DFT results

a free-standing (001) film of 6 cation layers cut from polar orthorhombic (Pca21) ZrO2, polar axis c, 1×2 cell, with 2 × (OH⁻ added on the positive face and H⁺ added on the negative face) per 53 Å² cell by r2SCAN+rVV10 (remark: the same calculation in HSE06 missed its lab check; sensitive to the arrangement of H; the k-mesh can miss a band edge) -> ionisation energy I from bulk Ev at the surface with positive bound charge 6.74 eV, ionisation potential from the bulk valence band maximum at the negatively polarised face 5.82 eV
isolated slab with 8 metal-atom layers built from bulk ferroelectric Pca21 HfO2 in the (101) orientation, polar axis along c, each face with 1 extra O in peroxide form per 36 Å² surface cell by HSE06 on r2SCAN+rVV10 geometries (remark: this method missed its lab check; it may have no barrier to the lower form; only metastable; the k-mesh can miss a band edge) -> ionisation energy I from bulk Ev at the surface with positive bound charge 7.60 eV, ionisation potential from the bulk valence band maximum at the negatively polarised face 9.90 eV
isolated slab with 6 metal-atom layers built from bulk ferroelectric Pca21 Hf0.5Zr0.5O2 in the (100) orientation, polar axis: c, ordering: alternate Hf/Zr planes, surface substitution: O → 2 Cl, count on each face: 1 per 26 Å² cell by HSE06 on r2SCAN+rVV10 geometries (remark: this method missed its lab check; the k-mesh can miss a band edge) -> ionisation energy I from bulk Ev at the surface with positive bound charge 9.78 eV, ionisation potential from the bulk valence band maximum at the negatively polarised face 10.11 eV